Simulation summary

At the DFT (PBEsol) level, P substituting for Te (site 1 of 6) in a sheet of BiSb3Te6 (1 in 12) (remark: doubtful) shows a net spin magnetization integrated over the cell of 0.332 Bohr magnetons and a maximum local spin moment of 0.021 Bohr magnetons.
At the DFT (PBE) level, Ti5C2N3 (space group C2/m, #12) shows a shortest interatomic distance of 2.126 angstrom.
According to GFN1-xTB (tight binding), AlB5N6 (space group Cm, #8) has a calculated width of the largest electronic gap close to EF of 1.704 eV and a calculated energy of the lowest unoccupied state relative to the highest occupied state of 1.704 eV.
According to DFT (PBEsol), the (11-20) surface of Zn5S2Te3 (space group R3m) (4.1 Å film) has a calculated direct band gap of 2.607 eV.
At the rev-vdW-DF2 level, a MoZrN2(11-20) slab (space group P-6m2, #187) (film thickness 7.5 Å) shows a DOS within ~0.2 eV of EF of 0.732 states/eV per atom.
According to DFT (LDA), a Sc2YLaO6(010) slab (space group Cm, #8) (film thickness 6.9 Å) (remark: doubtful: it includes the strain energy of another functional's geometry) has a surface energy σ of 1.40 J/m^2.
According to DFT (PBEsol), a PdTiSi2(010) slab (space group P21/m, #11) (film thickness 3.5 Å) has a surface energy σ of 1.58 J/m^2.
When Ag (phase not stated) is measured, the work function is 4.1 eV (adjusted value, contact potential). According to DFT (LDA), a hcp Ag(0001) slab (space group P63/mmc, #194) (film thickness 7.1 Å) has a work function of 4.92 eV.
According to DFT (PBEsol), a CdAu2NaGe2(100) slab (space group Imm2, #44) (film thickness 8.6 Å) has a surface energy σ of 0.88 J/m^2.
According to DFT (PBEsol), a nanosheet of HfSSe (space group P3m1, #156) (thickness 1 layer) (remark: doubtful) has an electron affinity χ of 5.19 eV.
According to DFT (PBE), an Al6As5P(10-10) slab (space group P31m, #157) (film thickness 12.0 Å) has an electron affinity χ of 3.84 eV.
According to PBE+D3(BJ), a nanosheet of Bi5SbSe9 (remark: doubtful: it includes the strain energy of another functional's geometry) has an E_form of -0.31 eV/atom.